{"compound": "Ba2SnBiP", "space_group": "P21/m, No. 11", "method": "r²SCAN+rVV10", "unscreened plasma frequency [eV]": 0.46, "rms Fermi velocity ⟨v_F²⟩^(1/2) [×10⁵ m/s]": 2.53, "resistivity–mean free path product (ρλ) [×10⁻¹⁶ Ω m²]": 703, "minimum unscreened plasma frequency [eV]": 0.29, "largest principal value of ωp [eV]": 0.63, "product of resistivity and electron mean free path along the most favourable axis [×10⁻¹⁶ Ω m²]": 417}
{"compound": "In2GaBi", "space_group": "P21/m, No. 11", "method": "r²SCAN+rVV10", "unscreened plasma frequency [eV]": 6.91, "rms Fermi velocity ⟨v_F²⟩^(1/2) [×10⁵ m/s]": 10.4, "resistivity–mean free path product (ρλ) [×10⁻¹⁶ Ω m²]": 11.6, "minimum unscreened plasma frequency [eV]": 6.35, "largest principal value of ωp [eV]": 7.31, "product of resistivity and electron mean free path along the most favourable axis [×10⁻¹⁶ Ω m²]": 10.2}
{"compound": "In3SnSe4", "space_group": "I4/mmm", "method": "r²SCAN+rVV10", "unscreened plasma frequency [eV]": 4.78, "rms Fermi velocity ⟨v_F²⟩^(1/2) [×10⁵ m/s]": 7.24, "resistivity–mean free path product (ρλ) [×10⁻¹⁶ Ω m²]": 17.0, "minimum unscreened plasma frequency [eV]": 4.54, "largest principal value of ωp [eV]": 4.89, "product of resistivity and electron mean free path along the most favourable axis [×10⁻¹⁶ Ω m²]": 16.2}
{"compound": "Pd2CuAu", "space_group": "P4/mmm, No. 123", "method": "r²SCAN", "unscreened plasma frequency [eV]": 6.38, "rms Fermi velocity ⟨v_F²⟩^(1/2) [×10⁵ m/s]": 7.02, "resistivity–mean free path product (ρλ) [×10⁻¹⁶ Ω m²]": 9.48, "minimum unscreened plasma frequency [eV]": 5.84, "largest principal value of ωp [eV]": 6.63, "product of resistivity and electron mean free path along the most favourable axis [×10⁻¹⁶ Ω m²]": 8.33}
{"compound": "Hg2TcF5", "space_group": "C2/m, No. 12", "method": "r²SCAN+rVV10", "unscreened plasma frequency [eV]": 3.05, "rms Fermi velocity ⟨v_F²⟩^(1/2) [×10⁵ m/s]": 7.49, "resistivity–mean free path product (ρλ) [×10⁻¹⁶ Ω m²]": 41.6, "minimum unscreened plasma frequency [eV]": 0.44, "largest principal value of ωp [eV]": 5.20, "product of resistivity and electron mean free path along the most favourable axis [×10⁻¹⁶ Ω m²]": 14.5}
{"compound": "Sc2RuP", "space_group": "Amm2, No. 38", "method": "r²SCAN", "unscreened plasma frequency [eV]": 3.12, "rms Fermi velocity ⟨v_F²⟩^(1/2) [×10⁵ m/s]": 3.45, "resistivity–mean free path product (ρλ) [×10⁻¹⁶ Ω m²]": 18.6, "minimum unscreened plasma frequency [eV]": 2.50, "largest principal value of ωp [eV]": 3.76, "product of resistivity and electron mean free path along the most favourable axis [×10⁻¹⁶ Ω m²]": 14.7}
{"compound": "Sc4Ag3Al", "space_group": "P4/mmm, No. 123", "method": "r²SCAN", "unscreened plasma frequency [eV]": 3.96, "rms Fermi velocity ⟨v_F²⟩^(1/2) [×10⁵ m/s]": 4.29, "resistivity–mean free path product (ρλ) [×10⁻¹⁶ Ω m²]": 14.3, "minimum unscreened plasma frequency [eV]": 2.85, "largest principal value of ωp [eV]": 4.41, "product of resistivity and electron mean free path along the most favourable axis [×10⁻¹⁶ Ω m²]": 11.9}
{"compound": "Sc2WRu5B2", "space_group": "P4/mbm", "method": "r²SCAN", "unscreened plasma frequency [eV]": 3.58, "rms Fermi velocity ⟨v_F²⟩^(1/2) [×10⁵ m/s]": 3.28, "resistivity–mean free path product (ρλ) [×10⁻¹⁶ Ω m²]": 13.9, "minimum unscreened plasma frequency [eV]": 2.70, "largest principal value of ωp [eV]": 4.90, "product of resistivity and electron mean free path along the most favourable axis [×10⁻¹⁶ Ω m²]": 7.82}